First-principles data

Formula  Space group  System  Theory  Result
Gd5Ru2  #15  -  r²SCAN  mean net atomic charge of Gd from Bader analysis 0.97 e; mean net atomic charge of Ru from Bader analysis -2.42 e
Sr3Zn2Al4  P-6m2  -  r²SCAN  PDOS(EF) of strontium 4d orbitals per eV per atom of Sr 0.60; PDOS(EF) of zinc 3d orbitals per eV per atom of Zn 0.009; PDOS(EF) of aluminum 3p orbitals per eV per atom of Al 0.49
SrAg2PuCl8  P-1  -  HSE06  calculated VBM–CBM gap 1.20 eV
C26H26BrN3O3  #1  -  r2SCAN+rVV10  m* of holes at 8° from the a-axis 10 m_e; effective hole mass 15° away from the [1−1−1] direction 27 m_e; effective hole mass 19° away from the [01−1] direction 41 m_e
ordered CsNa0.5Li1.5As  #6  -  r2SCAN+rVV10  CBM effective mass 0.25 m_e
UCr4C4  #87  -  r²SCAN  magnitude of ms(U) with SOC 1.23 Bohr magnetons
La5Ru2Ge  #140  -  r²SCAN  volume per atom 27.0 Å³/atom
NiRhO2  #47  -  r2SCAN+U  magnetic moment 0.00 μB/atom
La4P2SeCl  #10  -  r2SCAN+rVV10  ε2^inter(3 eV) 4.2; ε2^inter(5 eV) 7.1
Ba3Au9Sn2  Immm  119Sn Mössbauer spectrum  r²SCAN  Sn IS vs. CaSnO3 or SnO2 2.41 mm/s; quadrupolar splitting for Sn 0.62 mm/s; principal EFG component Vzz at the Sn site -6.81 ×10²¹ V/m²; (Vxx − Vyy)/Vzz at the Sn site 0.80
ScBe5  #191  -  r²SCAN  principal EFG component Vzz at the Sc site 1.06 ×10²¹ V/m²; (Vxx − Vyy)/Vzz at the Sc site 0.00; abs(CQ) for Sc 5.65 MHz; position of the highest-frequency peak in the scandium NQR spectrum 1.21 MHz
In8Bi3  #12  -  r2SCAN+rVV10  volume per atom 27.8 Å³/atom
LiInPaCl6  #163  -  r2SCAN+rVV10  μ0M 0.044 T
Sc2Ir12Si7  #174  -  r²SCAN  ε2^inter(3 eV) 16; ε2^inter(5 eV) 9.0
La3Si2O  #15  -  r²SCAN  ρ × λ (worst axis) 62.4 ×10⁻¹⁶ Ω m²
Rb2AgBrF3  Amm2  -  r2SCAN shifted to the HSE06 gap  long-wavelength refractive index 1.75; ion-clamped dielectric constant 3.07; birefringence in the long-wavelength limit 0.394; optical anisotropy Δn (589 nm) 1.516; direct absorption onset at α = 1 μm⁻¹ 1.93 eV; calculated onset energy in excess of the band gap Eg 0.13 eV
Rb2CaPuO6  #225  -  r²SCAN  formation enthalpy -2.34 eV/atom
PuP2O7  Pa-3  -  r2SCAN+U  μ0M 0.27 T
Tl2ZnGeSe4  #121  -  HSE06  calculated smallest direct gap 0.91 eV; calculated fundamental gap including spin–orbit effects 0.71 eV; calculated lowest direct energy gap with spin–orbit effects 0.71 eV
YZn3As3  Pnma  -  HSE06  calculated VBM–CBM gap 0.56 eV
Rb3U3Ge2O13  P-62c  -  HSE06  largest unsigned sphere-projected magnetic moment among uranium sites 0.89 Bohr magnetons
LaY2P3  #71  -  r²SCAN  ρ × λ (worst axis) 197 ×10⁻¹⁶ Ω m²
SrSiF  #166  -  r²SCAN  B/G 1.55; longitudinal sound velocity vL 5.70 km s⁻¹; speed of sound (transverse waves) 3.36 km s⁻¹; vm 3.72 km s⁻¹; Debye temp. 407 K; minimum lattice contribution to the thermal conductivity 0.94 W m⁻¹ K⁻¹
CeScCl5  #11  -  r2SCAN+U  volume per atom 24.7 Å³/atom
Ca4AsPO  #107  -  r2SCAN with spin–orbit coupling  valence-band spin-orbit splitting ΔSO 0.15 eV; valence-band spin splitting Δv 0.00 meV; VB spin-splitting coefficient α 0.11 eV Å; energy separation of the spin-split conduction bands 0.00 meV
ScV6Sn6  P6/mmm  -  r²SCAN  magnetic moment 0.00 μB/atom
SrAg2NiF6  #14  -  r2SCAN+U  electron DOS effective mass 0.38 m_e; electron effective density of states (Nc) at 300 K 5.9e+18 cm^-3; gap to the next-higher conduction band in the same spin channel 1.90 eV; energy of the opposite-spin conduction band minimum above the CBM 0.03 eV; mh* 13 m_e; effective hole mass for density of states calculations 10 m_e
Ag4Au2Sn  #12  -  r²SCAN  average atomic basin volume of silver from Bader analysis 17.5 Å³; average atomic basin volume of gold from Bader analysis 21.1 Å³; average atomic basin volume of tin from Bader analysis 18.6 Å³
Ag3Sn  #25  -  r²SCAN  average atomic basin volume of silver from Bader analysis 18.4 Å³; average atomic basin volume of tin from Bader analysis 20.9 Å³
NiCu4Au2  #139  -  r²SCAN  nearest-neighbour Cu–Cu distance 2.57 angstrom; NN Ni–Au separation 2.57 angstrom
K2La2O(BO3)2  P21/c  -  r2SCAN shifted to the HSE06 gap  refractive index at 589 nm at 52° to the c axis 1.78; refractive index n along [010] at λ = 589 nm 1.79; refractive index at 589 nm in a direction 24° from the a axis 1.80
NH5FeP3O10  #15  -  r2SCAN+U  principal EFG component Vzz at the N site 1.09 ×10²¹ V/m²; (Vxx − Vyy)/Vzz at the N site 0.99; abs(CQ) for N 0.540 MHz; position of the highest-frequency peak in the nitrogen NQR spectrum 0.539 MHz; principal EFG component Vzz at the Fe site 2.09 ×10²¹ V/m²; (Vxx − Vyy)/Vzz at the Fe site 0.23